Task: estimate the r2SCAN result for the (010) face of CdInPS in Pmn21.
Answer: surface energy per unit area 0.42 J/m^2